unpassivated clean InN(10-10) surface, reaction NH2N(CH3)2(g) → NH2* + N(CH3)2* (dissociative adsorption; NH2 goes to the In atom and N(CH3)2 to the N atom) at two bonded surface atoms (bare In and bare N), 1.61 nm² cell; r2SCAN+rVV10 (remark: a carrier lies partly on the slab's underside); d(N–In) at the TS (bond formed): 2.33 Å; TS distance between the two N atoms that become bonded: 1.38 Å; R(N-N) in the transition-state geometry, bond broken: 1.69 Å; lower-bound estimate of the transition structure's imaginary frequency: 522 cm⁻¹